DFT results

GGA-PBEsol predicts that a neutral Hf vacancy (site 2 of 2) in BaHf4S8 (R-3m) (26-atom cell) has a near-Fermi-level density of states (DOS, window half-width ≈ 0.4 eV) of 0.349 states/eV per atom.
r2SCAN+SOC predicts that a neutral Sn vacancy (site 3 of 3) in Sn3Ge4 (P-1) (28-atom cell) has a near-Fermi-level density of states (DOS, window half-width ≈ 0.4 eV) of 0.227 states/eV per atom.
DFT-LDA gives a Te substitutional on Sn in alpha-tin monoxide (P4/nmm, No. 129) (1 of 16 replaced) a near-Fermi-level density of states (DOS, window half-width ≈ 0.4 eV) of 0.079 states/eV per atom.
GGA-PBEsol predicts that V substituting for Ni in L12 MnNi3 (Pm-3m) (1 in 24) (remark: doubtful) has a near-Fermi-level density of states (DOS, window half-width ≈ 0.4 eV) of 1.069 states/eV per atom, a spin polarisation of the electronic states near the Fermi level of 12.29 %, a net magnetic moment of the simulation cell (spin only) of 34.24 Bohr magnetons and a largest atomic spin magnetic moment of 3.075 Bohr magnetons.
mTASK predicts that a neutral Ba vacancy in BaZn2Al (R3m) (32-atom cell) has a near-Fermi-level density of states (DOS, window half-width ≈ 0.4 eV) of 0.401 states/eV per atom.
HSE gives a neutral Al vacancy defect (site 2 of 2) in hexagonal Ag2Al (P-62m, No. 189) (27-atom supercell) (remark: doubtful) a near-Fermi-level density of states (DOS, window half-width ≈ 0.4 eV) of 0.182 states/eV per atom.
vdW-DF3-opt2 predicts that La3Ru2Zn9 (C2/m) has a near-Fermi-level density of states (DOS, window half-width ≈ 0.4 eV) of 0.645 states/eV per atom.
r²SCAN gives L12 Ni3Ge a near-Fermi-level density of states (DOS, window half-width ≈ 0.4 eV) of 0.644 states/eV per atom.
HISS predicts that a La substitutional on Sr in rhombohedral Sr3Rh2Zn (R-3c, No. 167) (1 of 12 replaced) has a near-Fermi-level density of states (DOS, window half-width ≈ 0.4 eV) of 0.361 states/eV per atom.
r2SCAN+SOC predicts that MgZn2-type ScTc2 has a near-Fermi-level density of states (DOS, window half-width ≈ 0.4 eV) of 0.854 states/eV per atom.
r²SCAN predicts that a K substitutional on Ba in orthorhombic BaMg2Ga6 (Immm, No. 71) (1 of 4 replaced) has a near-Fermi-level density of states (DOS, window half-width ≈ 0.4 eV) of 0.308 states/eV per atom.
r²SCAN gives Ti5Nb3C2N6 (Pm) a near-Fermi-level density of states (DOS, window half-width ≈ 0.4 eV) of 0.384 states/eV per atom.
r²SCAN gives La5SnTe4 (I4/m) a near-Fermi-level density of states (DOS, window half-width ≈ 0.4 eV) of 0.555 states/eV per atom.
GGA-PBEsol predicts that neutral interstitial B in tetragonal LaRhSn3 (I4mm, No. 107) (25-atom supercell) has a near-Fermi-level density of states (DOS, window half-width ≈ 0.4 eV) of 0.423 states/eV per atom.
WC predicts that L12 TiPt3 (Pm-3m, No. 221) has a near-Fermi-level density of states (DOS, window half-width ≈ 0.4 eV) of 0.752 states/eV per atom.
TM predicts that a Cu substitutional on Ni (site 1 of 3) in monoclinic Ni5AuAgIn5 (Cm, No. 8) (1 of 15 replaced) has a near-Fermi-level density of states (DOS, window half-width ≈ 0.4 eV) of 0.504 states/eV per atom.